harmonic transition-state theory on optB88-vdW//rev-vdW-DF2 gives the dissociation of adsorbed CH$_{3}$CCH into adsorbed CH$_{2}$CCH and H on the Al/Ru-terminated RuAl(110) surface (remark: the same calculation in rev-vdW-DF2 missed its lab check on barriers) a log10 of the forward rate constant in s⁻¹ at 200 °C of 4.1, a log10 of the forward rate constant in s⁻¹ at 300 °C of 5.6, a log10 of the forward rate constant in s⁻¹ at 400 °C of 6.7, a log10 of the reverse rate constant in s⁻¹ at 300 °C, per site at unit coverages of 8.0 and a log10 of the reactive sticking coefficient at 300 °C of 0.0.
harmonic transition-state theory on rev-vdW-DF2 predicts that the reaction cyclo[CH(SiCl2)CHCHCHCH]* → (Cp)* + SiCl2* on Si-terminated HfSi(210) (axes b < c < a) (remark: this method missed its lab check on barriers) has a log10 of the forward rate constant in s⁻¹ at 200 °C of 8.3, a log10 of the forward rate constant in s⁻¹ at 300 °C of 9.2, a log10 of the forward rate constant in s⁻¹ at 400 °C of 9.8 and a log10 of the reverse rate constant in s⁻¹ at 300 °C, per site at unit coverages of 5.8.
harmonic transition-state theory on r2SCAN+rVV10//rev-vdW-DF2 gives the reaction H2O2* → 2 OH* on Pt(111) (remark: the same calculation in rev-vdW-DF2 missed its lab check on barriers) a log10 of the forward rate constant in s⁻¹ at 200 °C of 11.1, a log10 of the forward rate constant in s⁻¹ at 300 °C of 11.3, a log10 of the forward rate constant in s⁻¹ at 400 °C of 11.5, a log10 of the reverse rate constant in s⁻¹ at 300 °C, per site at unit coverages of -4.3 and a log10 of the reactive sticking coefficient at 300 °C of 0.0.
harmonic transition-state theory on r2SCAN+rVV10//rev-vdW-DF2 predicts that MoO$_{2}$Br$_{2}$* → MoOBr$_{2}$* + O* on Mo(321) precovered with 10.8 H/nm² (1.11 nm² cell) (remark: the same calculation in rev-vdW-DF2 missed its lab check on clean surfaces' barriers; it may split as it lands; a ligand has nearly left the adsorbed molecule; may be too fast, as any rise to the separated fragments isn't counted; further bonds break past the saddle) has a log10 of the forward rate constant in s⁻¹ at 200 °C of 6.8, a log10 of the forward rate constant in s⁻¹ at 300 °C of 7.9 and a log10 of the forward rate constant in s⁻¹ at 400 °C of 8.6.